DFT results

When PbSe (Fm-3m) is measured, the smallest direct gap is 0.29 eV (rocksalt, 300 K, direct). DFT (LDA) predicts that clausthalite (lead selenide) (remark: doubtful: the gap is so narrow that the bands may be crossed or inverted) has a computed smallest valence-to-conduction band gap at the same k-point of 0.041 eV.
DFT (LDA) gives a sheet of TiGaCl6 (space group R3, #146) (1-layer slab) a highest spin magnetic moment among all atomic sites of 0.603 μ_B.
PBE+D3(BJ) predicts that a sheet of ScPd5I2 (space group I4/mmm) (2 layers) has an average nearest-neighbour interatomic distance of 2.741 Å, an out-of-plane distance between the outermost atoms of 17.23 Å and an average interlayer distance d of 9.755 Å.
DFT (LDA) predicts that Cl substituting for S (Cl_{S}) (site 3 of 3) in Mo2S3Se (space group P3m1, #156) (1 out of 12) (remark: doubtful: it includes the strain energy of another functional's geometry) has a ΔE_sub of 1.1 eV.